| crystal | symmetry | system | theory | remark | result |
|---|---|---|---|---|---|
| Al4GeNi15 | #123 | +0.75% shear strain between [110] and [001] | CHGNet 0.3.0 (machine-learned potential) | - | strain energy 0.111 meV atom⁻¹; shear stress τ 0.432 GPa |
| Si4Ti3Zr | #36 | +3% biaxial strain in the (100) plane | PET-OMat-S (machine-learned potential) | - | strain energy 20.89 meV atom⁻¹; average in-plane stress (σxx + σyy)/2 (tensile > 0) 6.875 GPa |
| Ga4Se3Te | #164 | +2.25% shear strain between [11-20] and [0001] | PET-MAD-S 1.6+D3(BJ) (machine-learned potential) | - | strain energy 0.343 meV atom⁻¹; shear stress τ 0.187 GPa |
| BaBiSr | #139 | -1% biaxial strain in the (001) plane | SevenNet-0 (machine-learned potential) | - | strain energy 0.631 meV atom⁻¹; average in-plane stress (σxx + σyy)/2 (tensile > 0) -0.236 GPa |
| HfSiO4 | F-43m | -3.6% uniaxial strain along [111] | r2SCAN+SOC | - | strain energy 7.494 meV atom⁻¹; uniaxial stress (+ tensile, − compressive) -2.790 GPa |
| Nb3O8W | #10 | +2% biaxial strain in the (001) plane, other dimensions held | r2SCAN meta-GGA | doubtful | strain energy 15.24 meV atom⁻¹ |
| HfO6Pb2Sn | #83 | -2.25% biaxial strain in the (001) plane | SevenNet-0 (machine-learned potential) | - | strain energy 11.62 meV atom⁻¹; average in-plane stress (σxx + σyy)/2 (tensile > 0) -5.941 GPa |
| ferroelectric NNaO2 | - | +3% shear strain between [001] and [100] | DFT (PBEsol) | - | strain energy 0.183 meV atom⁻¹; shear stress τ 0.148 GPa |
| Cd3S3Se2Zn2 | #8 | +1.12% shear strain between [001] and [010] | Stillinger-Weber (force field) | - | strain energy 0.281 meV atom⁻¹; shear stress τ 0.334 GPa |
| IrNa8O8Pt | #83 | +2.4% uniaxial strain along [110] | PET-OMAD-S (machine-learned potential) | - | strain energy 1.842 meV atom⁻¹; uniaxial stress (+ tensile, − compressive) 1.677 GPa |
| AlGa2N3 | #156 | +2.4% uniaxial strain along [0001], other dimensions held | revPBE | - | strain energy 7.662 meV atom⁻¹; uniaxial stress (+ tensile, − compressive) 8.609 GPa |
| CsF6Rb2Sc | #87 | +2.4% biaxial strain in the (110) plane, other dimensions held | DFT-LDA | - | strain energy 7.555 meV atom⁻¹; average in-plane stress (σxx + σyy)/2 (tensile > 0) 2.510 GPa |
| Mg4Se3Te | P3m1 | +1.6% uniaxial strain along [1-100] | DFT (PBEsol) | - | strain energy 0.843 meV atom⁻¹; uniaxial stress (+ tensile, − compressive) 0.626 GPa |
| Ge2SeTe | Cm | +1.5% uniaxial strain along [010] | SevenNet-0 (machine-learned potential) | - | strain energy 0.891 meV atom⁻¹; uniaxial stress (+ tensile, − compressive) 0.723 GPa |
| GeSi3 | #31 | +3% biaxial strain in the (010) plane, other dimensions held | SevenNet-l3i5 (machine-learned potential) | - | strain energy 22.03 meV atom⁻¹; average in-plane stress (σxx + σyy)/2 (tensile > 0) 5.167 GPa |
| O2Ti | #154 | +1.6% uniaxial strain along [1-100], other dimensions held | Buckingham (force field) | - | strain energy 1.520 meV atom⁻¹; uniaxial stress (+ tensile, − compressive) 1.423 GPa |
| beta-Ge3N4 | - | +1% biaxial strain in the (0001) plane | PET-OMAD-S (machine-learned potential) | - | strain energy 3.065 meV atom⁻¹; average in-plane stress (σxx + σyy)/2 (tensile > 0) 3.915 GPa |
| CdHgSe2 | #156 | +1.5% shear strain between [1-100] and [0001] | PET-OMAD-S+D3(BJ) (machine-learned potential) | - | strain energy 0.200 meV atom⁻¹; shear stress τ 0.155 GPa |
| PtS2Se2Sn | #6 | +4.5% biaxial strain in the (001) plane, other dimensions held | PBE+D3(BJ) | - | strain energy 47.08 meV atom⁻¹; average in-plane stress (σxx + σyy)/2 (tensile > 0) 7.164 GPa |
| NbO8TaY2 | #115 | -1.5% biaxial strain in the (100) plane, other dimensions held | PET-MAD-S 1.6 (machine-learned potential) | - | strain energy 8.444 meV atom⁻¹; average in-plane stress (σxx + σyy)/2 (tensile > 0) -6.305 GPa |
| GeNi2Si | #26 | +3% uniaxial strain along [100] | MACE-MPA-0 (machine-learned potential) | - | strain energy 2.168 meV atom⁻¹; uniaxial stress (+ tensile, − compressive) 1.866 GPa |
| PdPtSi2 | #11 | -2% biaxial strain in the (001) plane | MACE-MPA-0 (machine-learned potential) | - | strain energy 8.939 meV atom⁻¹; average in-plane stress (σxx + σyy)/2 (tensile > 0) -4.910 GPa |
| B4Ga3InO12 | #155 | -0.8% biaxial strain in the (0001) plane | MACE-MPA-0+D3(BJ) (machine-learned potential) | - | strain energy 1.854 meV atom⁻¹; average in-plane stress (σxx + σyy)/2 (tensile > 0) -3.904 GPa |
| Na3TaNb2O9 | P-3m1 | +2% biaxial strain in the (0001) plane | DFT (PBE) | - | strain energy 8.927 meV atom⁻¹; average in-plane stress (σxx + σyy)/2 (tensile > 0) 5.769 GPa |
| Al2GaInO6 | #146 | +1% uniaxial strain along [0001] | r2SCAN+D3(BJ) | - | strain energy 0.940 meV atom⁻¹; uniaxial stress (+ tensile, − compressive) 3.115 GPa |
| Al2SeTe | - | 2D form, +2% biaxial strain in its plane | LAK | - | strain energy 7.469 meV atom⁻¹; average in-plane stress (tensile positive) 1.700 N/m |
| 4H-ZnS | P63mc | +1.5% shear strain between [11-20] and [1-100] | MACE-MPA-0 (machine-learned potential) | - | strain energy 0.417 meV atom⁻¹; shear stress τ 0.440 GPa |
| Al2SeS | P-6m2 | -0.75% biaxial strain in the (0001) plane | PBE+D3(BJ) | - | strain energy 0.988 meV atom⁻¹; average in-plane stress (σxx + σyy)/2 (tensile > 0) -0.921 GPa |
| Co2Ni | Cm | +2% uniaxial strain along [001] | PET-OMat-S (machine-learned potential) | - | strain energy 2.911 meV atom⁻¹; uniaxial stress (+ tensile, − compressive) 4.307 GPa |
| NiFe | P4mm | -1% biaxial strain in the (001) plane | PET-OMat-S (machine-learned potential) | - | strain energy 1.651 meV atom⁻¹; average in-plane stress (σxx + σyy)/2 (tensile > 0) -2.434 GPa |
| In3GaAsSb3 | Pmm2 | -0.8% uniaxial strain along [010] | PET-OMat-S (machine-learned potential) | - | strain energy 0.396 meV atom⁻¹; uniaxial stress (+ tensile, − compressive) -0.476 GPa |
| GeSi5 | #156 | +2% biaxial strain in the (0001) plane, other dimensions held | Tersoff (force field) | - | strain energy 11.46 meV atom⁻¹; average in-plane stress (σxx + σyy)/2 (tensile > 0) 4.302 GPa |